r2SCAN+rVV10 predicts that a substitutional Te impurity at the I site (Te_{I}) (next to 2 In, 3 Rb and 1 Tl) in Rb2TlInI4 in P2/m (1 out of 16) (remark: doubtful: it includes the strain energy of another functional's geometry) has a substitutional energy of 1.96 eV.